bare TiN(100) surface, reaction RuCpEt(CO)2 → Ru(C5H5)(CO)2* + Et* (RuCpEt(CO)2 = dicarbonyl(cyclopentadienyl)(ethyl)ruthenium) at a full inhibitor layer of acetylacetone (enol) (bound by Hacac → C5H7O2* + ½ H2; 3.4 per nm²), less one molecule per cell,, 1.78 nm² supercell, gas pressure 10 Pa | transition-state theory on optB88-vdW//r2SCAN+rVV10 (remark: not checked against measurements; its electronic state is in doubt; the product can fall back, so it assumes a further step that takes 1 s; with estimated vibrations) | base-10 logarithm of the per-site net rate in s⁻¹ at 150 °C, assuming no competing reactions: -6.4 | base-10 logarithm of the per-site net rate in s⁻¹ at 250 °C, assuming no competing reactions: -5.9 | base-10 logarithm of the per-site net rate in s⁻¹ at 350 °C, assuming no competing reactions: -7.2